A neutral missing Pd atom (VPd) (site 2 of 5) in Hf$_3$Pd$_{12}$Ag [P4/mmm] (vs. pure elements, 32 atoms/cell) was studied in GAM (remark: doubtful: it includes the strain energy of another functional's geometry), where its formation enthalpy equals 1.42 eV. Within PBEsol+D3, a neutral missing As atom (VAs) (3-fold site) in diarsenic triselenide [C2/m] (30-atom simulation cell, As-rich chemical potentials) (remark: doubtful: it includes the strain energy of another functional's geometry) is found to have a formation enthalpy of 2.30 eV. Within PET-MAD-S 1.6 (machine-learned potential), a neutral missing P atom (VP) (3-fold site) in Ca$_3$Cu$_2$Zn$_2$P$_4$ [P-3m1] (vs. pure elements, 33 atoms/cell) is found to have a formation enthalpy of 4.14 eV. A neutral missing Ca atom (VCa) in SrCaCu$_2$P$_2$ [P-3m1] (vs. pure elements, 24 atoms/cell) was studied in r2SCAN-L (remark: doubtful: it includes the strain energy of another functional's geometry), where its formation enthalpy equals 3.51 eV. Within PET-MAD-S 1.6 (machine-learned potential), a neutral missing Ba atom (VBa) (18-fold site) in Ba$_3$Cu$_3$Si$_2$ [R-3m] (vs. pure elements, 32 atoms/cell) is found to have a formation enthalpy of 1.12 eV. A neutral S-on-Se antisite (SSe) (site 5 of 5) in TaSn$_2$SSe$_5$ [P3m1] (vs. pure elements, 36 atoms/cell) was studied in PET-OMAD-S (machine-learned potential) (remark: doubtful: it includes the strain energy of another functional's geometry), where its formation enthalpy equals -0.28 eV. Within DFT (PBEsol), a neutral Pd-on-Hf antisite (PdHf) (next to 6 Hf, 4 Pd and 5 Si) in Hf$_3$PdNiSi$_3$ [Amm2] (vs. pure elements, 48 atoms/cell) is found to have a formation enthalpy of 1.47 eV. A neutral missing Ag atom (VAg) in Mg$_4$Pt$_2$Ag [R-3m] (vs. pure elements, 28 atoms/cell) was studied in r2SCAN+SOC (remark: doubtful: it includes the strain energy of another functional's geometry), where its formation enthalpy equals 0.67 eV. Within r2SCAN+SOC, a neutral P-on-Cu antisite (PCu) (4-fold site) in Zr$_2$Cu$_2$P$_3$ [P-1] (vs. pure elements, 28 atoms/cell) (remark: doubtful: it includes the strain energy of another functional's geometry) is found to have a formation enthalpy of 2.22 eV. Within r2SCAN+rVV10+SOC, a neutral missing Si atom (VSi) (site 1 of 3) in Ca$_2$TaPt$_3$Si$_4$ [P-4m2] (vs. pure elements, 40 atoms/cell) is found to have a formation enthalpy of 1.41 eV. Within DFT (PBEsol), a neutral Pt-on-Ir antisite (PtIr) in ZrIr$_2$Pt [P4/mmm] (vs. pure elements, 32 atoms/cell) is found to have a formation enthalpy of -0.43 eV. A neutral Al-on-Y antisite (AlY) in YAl [Pm-3m] (32-atom simulation cell, Al-rich chemical potentials) was studied in LAK (remark: doubtful: it includes the strain energy of another functional's geometry), where its formation enthalpy equals 0.32 eV. Within DFT-LDA, neutral C in an interstitial position (C$_{\mathrm{i}}$) in Nb$_{13}$Au$_3$ [Pmmm] (32-atom simulation cell, Nb-rich chemical potentials) (remark: doubtful: it includes the strain energy of another functional's geometry) is found to have a formation enthalpy of 0.51 eV. Within PET-OMat-S (machine-learned potential), a neutral Fe-on-Pt antisite (FePt) (next to 2 Fe, 7 Pd and 3 Pt) in Fe$_2$Pt$_5$Pd$_5$ [C2/m] (vs. pure elements, 36 atoms/cell) is found to have a formation enthalpy of -0.09 eV. A neutral missing Ni atom (VNi) (site 2 of 2) in Pd$_2$Ni$_3$GeSi$_3$ [Amm2] (vs. pure elements, 36 atoms/cell) was studied in r2SCAN meta-GGA, where its formation enthalpy equals 1.19 eV. Neutral O in an interstitial position (O$_{\mathrm{i}}$) in BaYCu$_2$Ge$_2$ [P-3m1] (vs. pure elements, 24 atoms/cell) was studied in DFT (PBEsol), where its formation enthalpy equals -3.51 eV. A neutral W-on-Ir antisite (WIr) (next to 12 Ir) in WIr$_7$ [Fm-3m] (32-atom simulation cell, W-rich chemical potentials) was studied in LAK (remark: doubtful: it includes the strain energy of another functional's geometry), where its formation enthalpy equals -1.25 eV. A neutral missing Cd atom (VCd) (next to 3 S and 1 Se) in Cd$_3$SSe$_2$ [P6$_3$mc] (vs. pure elements, 48 atoms/cell) was studied in SevenNet-l3i5 (machine-learned potential), where its formation enthalpy equals 2.93 eV. Within r2SCAN meta-GGA, a neutral Sb-on-In antisite (site 3 of 3) in In5As2Sb3 [C2/m] (30-atom cell, from the pure elements) is found to have a formation enthalpy of 0.37 eV. Within MS-PBEl, a neutral missing Se atom (VSe) (site 5 of 5) in MgZn$_5$SSe$_5$ [Cm] (vs. pure elements, 36 atoms/cell) (remark: doubtful: it includes the strain energy of another functional's geometry) is found to have a formation enthalpy of 3.48 eV. A neutral Al-on-Ag antisite in IrAgCu2Al4 [P3m1] (32-atom cell, from the pure elements) was studied in HSE06 hybrid DFT (remark: doubtful: it includes the strain energy of another functional's geometry), where its formation enthalpy equals -0.16 eV. Within r2SCAN meta-GGA, a neutral C interstitial in ZrCd3 [Pm-3m] (32-atom cell, Cd-rich) is found to have a formation enthalpy of 0.22 eV. Within PET-OMat-S (machine-learned potential), a neutral missing Ni atom (Va$_{\mathrm{Ni}}$) in VMnIrNi [Pmmm] (vs. pure elements, 32 atoms/cell) is found to have a formation enthalpy of 2.61 eV. A neutral missing Al atom (VAl) in lithium aluminum diselenide [I-42d] (vs. pure elements, 32 atoms/cell) was studied in r2SCAN meta-GGA, where its formation enthalpy equals 5.47 eV.